Computed values

Formula  Functional  Result
step in which adsorbed CH2C and adsorbed O react to give adsorbed CHC and adsorbed OH on Mo(321)  rev-vdW-DF2  C-H distance in the transition state (breaking bond) 1.59 Å; H-O distance in the transition state (forming bond) 1.30 Å; magnitude of the transition state's imaginary frequency (rigid slab) 1448 cm-1; net Bader charge on the adsorbate in the transition state -2.24 e; zero-point correction to the forward barrier -0.16 eV
H-transfer step from adsorbed CCHCHCHCHCC to the Ru(10-15) surface, CCHCHCHCHCC* → CCHCHCCHCC* + H*  rev-vdW-DF2  C-H distance in the transition state (breaking bond) 1.56 Å; magnitude of the transition state's imaginary frequency (rigid slab) 660 cm-1; net Bader charge on the adsorbate in the transition state -1.57 e; zero-point correction to the forward barrier -0.20 eV